Simulation summary

Calculations on K3NaH4 (Pm-3m) with PBE (remark: doubtful: the cell and its end members may not have kept one structure) yield a mixing energy relative to NaH and KH in the Fm-3m structure of 35.62 meV/atom.